r2SCAN+rVV10 run on self-supporting (100)-cut sheet of tetragonal anatase (I41/amd) TiO2 made up of 8 layers of cations, 2×1 cell, with 2 × (O replaced by 2 F) on each face per 72 Å² cell (remark: not checked against measurements) finished: diagonal component of the surface stress tensor along the 7.55 Å cell edge (tension positive) = 1.81 N/m, τ⊥ (surface stress normal to the 7.55 Å cell edge, tension positive) = 1.23 N/m, absolute value of the shear surface stress τxy with x parallel to the 7.55 Å lattice vector = 0.00 N/m